| Crystal | Space group | Theory | Remark | Formation energy [eV/atom] | measured |
|---|---|---|---|---|---|
| Al2LaO6Y | R32 | DFT-PBEsol | - | -3.37 | - |
| Cl4Cs2Pt | P4/mmm | DFT-PBE | - | -1.44 | - |
| NbO4Sc | P-4m2 | MS2 | - | -3.04 | - |
| Sc2YN3 | Immm | DFT-r2SCAN | - | -2.06 | - |
| GePb4Se3Te2 | Cm | PW91 | doubtful: it includes the strain energy of another functional's geometry | -0.42 | - |
| SnGe3Si2N8 | Pm | PET-OMAD-S (machine-learned potential) | - | -0.43 | - |
| MoS2Se2W | Pm | DFT-r2SCAN | doubtful: it includes the strain energy of another functional's geometry | -0.79 | - |
| MgSSeZn | R3m | MACE-MPA-0 (machine-learned potential) | - | -1.05 | - |
| ordered PtGe0.125Si0.875 | Pm | DFT-PBE | doubtful: it includes the strain energy of another functional's geometry | -0.59 | - |
| TiW | Pm-3m | PW91 | doubtful: it includes the strain energy of another functional's geometry | 0.08 | - |
| HgS | P63mc | vdW-DF-C09 | - | -0.36 | HgS (α (cinnabar), P3121): formation enthalpy = -58.2 kJ/mol (298 K) |
| C5Ge3Pb4Sn4 | P3m1 | PET-OMat-S (machine-learned potential) | doubtful: it includes the strain energy of another functional's geometry | 0.90 | - |